Measurements on ZnGeAs2 (I-42d) find a band gap of 1.16 eV (thermal gap, extrapolated to 0 K, conductivity). Within DFT (PBEsol), chalcopyrite ZnGeAs2 (space group I-42d) is found to have a calculated Eg of 0.1 eV.
Pb2GeSiP4 (space group I-4) was studied in DFT-LDA, where its calculated Eg equals 0.0 eV.
MgSiBi2 (space group P4/mmm) was studied in HSE06 hybrid DFT, where its calculated Eg equals 0.0 eV.
Cs4RbAuO2S (space group P4/mmm) was studied in AM05, where its calculated Eg equals 1.5 eV.